Calculated properties

O vacancy with added H near the interface of SiO$_2$ on relaxed Si$_{0.5}$Ge$_{0.5}$(001), 0.0 Å into the a-SiO$_2$ from interface 1 | hybrid DFT (HSE06) (remark: one site in one model; a metastable level; this method missed its lab check) | defect transition level (+1/0) above E$_V$ of Si$_{0.5}$Ge$_{0.5}$ 0.58 eV | defect transition level (0/-1) above E$_V$ of Si$_{0.5}$Ge$_{0.5}$ 0.17 eV
Ge vacancy near the interface of coherently strained Si$_{0.5}$Ge$_{0.5}$ on a Si(001) substrate, z = 7.7 Å into Si$_{0.5}$Ge$_{0.5}$, with z = 0 at interface 1, site surrounded by 3 Ge and 1 Si nearest neighbours | DFT (r2SCAN) (remark: one site in one model; a nearby site is lower; a lower state of another sort isn't counted; the defect moves or rebonds away from this site; the same calculation in HSE06 missed its lab check) | defect transition level (-1/-2) above E$_V$ of Si$_{0.5}$Ge$_{0.5}$ 0.19 eV